Computed values

*Mo(CH2CHCH2)2 → *Mo(CH2CHCH2)(CH2CHCH) + *H over Mo(110)
functional: rev-vdW-DF2
remark: this method missed its lab check
forward barrier Ea,fwd, referenced to the adsorbed reactant: 0.62 eV